Simulation summary

crystal & space group & case & functional & remark & result \\
\hline
solid Y(thd)3(bipy) & - & hypothetical molecular crystal, P-1, primitive cell containing 2 f.u., structure prototype: the Dy analog & r2SCAN-D4//rev-vdW-DF2 & the same calculation in rev-vdW-DF2 missed its lab check on differences between like compounds & static energy of sublimation ΔE_sub, phonons and molecular vibrations excluded 181.6 kJ mol⁻¹; subl. enthalpy (298 K) 177.3 kJ mol⁻¹; D4 term of the sublimation energy excluding zero-point and thermal effects 137.6 kJ mol⁻¹ \\
O vacancy near the interface of amorphous HfO2 on monolayer MoS2 & - & 6.1 Å into the amorphous HfO2 from interface 1, total charge +2, reaction: H in the O vacancy + H on a nearby anion → the vacancy + H2 & HSE06+D3(BJ) & one path at one site in one model; the products have a lower arrangement; not checked against measurements & barrier height for the reverse reaction 0.08 eV \\
initial complex [Sb(N(CH3)2)3, O] of the gas-phase abstraction channel giving Sb(CH3NCH2)(N(CH3)2)2 + OH & - & triplet multiplicity & ωB97X-D3(BJ) & - & interatomic distance R(C-H) for the bond cleaved during the reaction 1.10 Å; Mayer bond order of the reaction's scissile C–H bond 0.94; O–H separation for the bond created by the reaction 2.26 Å; Mayer bond order (MBO) of the O–H bond created during the reaction 0.04 \\
second reaction intermediate of Si–N bond cleavage by H2O, assisted by NH3, in the Si(NH2)(OH)2-NHSiH3 cluster model of silicon nitride in water & - & 3 further explicit waters, etchant at 1 mol/L, associative path; at this point: adduct & B3LYP-D4/C-PCM & - & Si–N distance to the leaving group 1.736 Å \\
3C-silicon carbide & - & Y(Si), charge-neutral paramagnetic centers with 1 unpaired electron, N_def = 1×10^20 cm^-3 & HSE06 (partly with r2SCAN force constants) + T-matrix and Boltzmann transport & the same calculation in r2SCAN missed its lab check; leaves out scattering by the defect's spin or reorientation; may not be converged in the phonon mesh; from a small supercell, whose images affect the defect strongly & LTC at 300 K with a 20 nm boundary MFP 30.4 W/(m·K); LTC at 300 K with a 100 nm boundary MFP 64.8 W/(m·K); LTC at 300 K with a 1000 nm boundary MFP 98.4 W/(m·K) \\
the aqueous cleavage of the Si-Si bond of SiHF2-SiH3 (a cluster model of silicon) by HF2⁻ with NH4⁺ & - & 3 further explicit waters, etchant at 1 mol/L, its parts already together, an alternative to the lowest path found, associative path & PBE0-D3(BJ)/SMD//B3LYP-D4 & this method missed its lab check & Gibbs free energy barrier at 25 °C (largest rise from the reactants or any preceding minimum) 70.7 kJ mol⁻¹ \\
α-SiO2 (cristobalite) (101) functionalized with 4.9 NH2 groups per nm² & - & etch step (*O)SiF3 + HF(g) + NH3(g) → *OH + NH3(g) + SiF4(g) (HF breaking the last Si-O back bond, with NH3 as the proton's relay; once the site has reacted with 2 HF), computational cell spanning 1.63 nm² in the surface plane & HSE06-D3(BJ)//r2SCAN+rVV10 with a ωB97M-V cluster correction & not checked against measurements; the surface is metastable, as it has a lower form & total adsorption energy of the two co-adsorbed reactants (negative for exothermic adsorption) -1.13 eV; ΣE(isolated products) − ΣE(isolated reactants) 0.31 eV; reaction energy from separated reactants to adsorbed products -0.82 eV \\
ZrSi2 (zirconium disilicide) & Cmcm & Ar at a vacancy trap on the Si sublattice, lowest of the inequivalent Si sites, Ar with 12 Si and 4 Zr neighbours, vacancy formation included, Ar referenced to Ar gas, removed Si to the pure element & r2SCAN+rVV10 on rescaled r2SCAN geometries & not checked against measurements & solution energy without ZPE correction 5.33 eV; ZPE-corrected solution energy (ZPE from r2SCAN) 5.35 eV \\
chlorinated α-Al2O3(0001) (5.1 terminal Cl/nm², 5.1 bridging OH/nm²) & - & O atom (in C9H21O3Ti; bonded to C and Ti) of the adsorbed product of the step O-H* + Ti(OiPr)4 → O-Ti(OiPr)3* + iPrOH, coverage 0.73 × 10¹⁴ cm⁻² & r2SCAN ΔSCF on r2SCAN+rVV10 geometries & its lab check passed, but had no case like this; the product may have lower forms & O 1s core-level binding energy (CLBE, from the surface's pre-adsorption vacuum level, aligned to one measured peak) 538.51 eV; O 1s binding energy shift relative to the substrate peak 0.38 eV; ΔBE_initial(O 1s) vs. substrate peak 1.42 eV; final-state relaxation term in BE(O 1s) − BE(substrate O 1s) -1.04 eV \\
KNbO3 perovskite & - & -2% biaxial strain in the (110) film plane, Amm2 symmetry, axes of the pseudocubic cell with a ≤ b & LDA & the same calculation in r2SCAN+rVV10 missed its lab check; the cell is polar, so this may be a frozen ferroelectric's response; r2SCAN+rVV10 missed a lab check of how strain shifts anatase's soft mode & polar soft-mode frequency ω_SM along a 195 cm^-1; soft-mode frequency (E ∥ b) 195 cm^-1; wavenumber of the soft transverse optical phonon polarised along c 147 cm^-1; soft-mode fraction of the ionic dielectric constant along a 0.30; fraction of the b-axis ionic permittivity due to the soft mode 0.30; proportion of the ionic dielectric response along c arising from the soft phonon 0.89 \\
OH-terminated m-HfO2(001) (7.6 bridging OH nm⁻²) & - & F atom (bonded to N; one of 3 alike) of intact adsorbed NF3, coverage 0.95 × 10¹⁴ cm⁻² & r2SCAN ΔSCF on r2SCAN+rVV10 geometries & its lab check passed, but had no case like this; at best metastable, as a reacted form is lower; less sure, as electrons probably drifted into a level that the hole pulls down & F 1s core-level binding energy (CLBE, from the surface's pre-adsorption vacuum level, aligned to one measured peak) 693.58 eV \\
fourth transition state in the aqueous cleavage of the Si-Si bond of SiH(NH2)2-SiH3 (a cluster model of silicon-rich nitride) by water & - & 3 further explicit waters, in pure water, associative path; at this point: Si-Si breaks & B3LYP-D4/C-PCM & - & Si–Si distance to the leaving group 3.078 Å; abs(ν_imag) 167 cm^-1 \\